First-principles data

At the SOGGA level, a two-dimensional (2D) nanosheet of monoclinic HfTaTi2Se8 (C2/m) (2L) shows a vacuum work function of 5.06 eV.